First-principles data

Sr2GaSi (C2); DFT-r2SCAN; volume: 29.4 Å³/atom
La2PtAl3 (R-3m); r2SCAN+SOC; volume: 21.2 Å³/atom
monoclinic Ta2W2Se6TeS (Cm); r2SCAN+D3(BJ); formation energy: -0.74 eV/atom
rhombohedral ordered Ge0.625Sn0.375 (R3m); AM05; density of states within about 0.2 eV of the Fermi level: 0.068 states/eV per atom